We ran ωB97X-D3(BJ) on gaseous InCl2(dmae)⁻ (doublet, anion of: dichloro(2-dimethylaminoethoxo)indium) and found that its largest Cl-In-N angle is 87 degrees, its smallest Cl-In-O angle is 108 degrees, its largest Cl-In-O angle is 133 degrees and its N-In-O angle is 74 degrees.